Ni₅Pt₃Sn₈ (C2/m) was studied in r2SCAN meta-GGA, where its average distance from Pt to its 8 nearest neighbors equals 2.678 Å and its average distance from Ni to its 8 nearest neighbors equals 2.637 Å.

Within HSE06 hybrid DFT, Hf4PdPtNi2Si4 (Pm) is found to have an average distance from Pt to its 8 nearest neighbors of 2.599 Å and an average distance from Pd to its 8 nearest neighbors of 2.591 Å.

Pd₅PtGe₈ (P2/m) was studied in DFT (PBEsol), where its average distance from Pt to its 8 nearest neighbors equals 2.617 Å and its average distance from Pd to its 8 nearest neighbors equals 2.603 Å.